Computed values

LaGaC [C2/m] was studied in r2SCAN, where its smallest carbon–carbon separation d_min equals 1.30 Å, its smallest gallium–gallium separation d_min equals 2.46 Å and its La–C nearest-neighbor distance equals 2.53 Å.

Within r²SCAN+rVV10, Cu2PdF8 [C2/m] is found to have a b-axis hole effective mass of 20 m₀.